Mg$_3$HgZn$_2$Te$_6$ (P3m1), thallium replacing mercury (TlHg), 1 of 4 replaced by r2SCAN (remark: doubtful: the moment doesn't fit the electron count, so bands are partly filled on this k-mesh) => total spin magnetic moment of the cell 0.557 Bohr magnetons, largest local magnetic moment (spin contribution) 0.102 Bohr magnetons
Bi$_2$Sb$_4$Se$_3$Te$_6$ (P1), arsenic replacing selenium (AsSe) (next to 1 Bi and 5 Sb), 1 of 6 replaced by r²SCAN+D3(BJ) => substitutional energy 1.16 eV
Zr$_3$S$_2$Se$_4$, antimony replacing selenium (SbSe) (site 1 of 2) in a sheet, 1 of 12 replaced by vdW-DF-cx => computed HOMO-LUMO gap 0.000 eV
Ta4AuSiC2 (P-6m2) by r2SCAN => formation energy from the elements -0.54 eV atom⁻¹